Computed values

According to LDA, Ba2CrNbS4O2 [I4/mmm] (remark: not the ground state; doubtful: it includes the strain energy of another functional's geometry) has a formation energy of -2.0 eV per atom.